When a Nb substitutional on Zr in tetragonal zirconium oxide is calculated with DD-RSH-CAM, the shortest Nb–O bond length, q = +1 is 1.90 Å, the niobium displacement from the lattice site in the +1 charge state is 0.00 Å, the shortest Nb–O bond length, q = 0 is 2.00 Å, the niobium displacement from the lattice site in the 0 charge state is 0.00 Å, the shortest Nb–O bond length, q = -1 is 2.14 Å and the niobium displacement from the lattice site in the -1 charge state is 0.00 Å.